Calculated properties

1. Ba2SrCa [Pmmm]: LDA theoretical bandgap 0.00 eV
2. B2 TiCo [Pm-3m], +3% biaxial strain in the (110) plane, other dimensions held: r2SCAN theoretical bandgap 0.00 eV; vs observed: unstrained TiCo (Pm-3m): band gap = 0 eV (a metal, no gap)
3. CdZnHg2STe3 [Amm2], -2.4% biaxial strain in the (001) plane: HSE06 theoretical bandgap 0.62 eV
4. KMgBN2 [I-4m2]: HSE06 theoretical bandgap 2.20 eV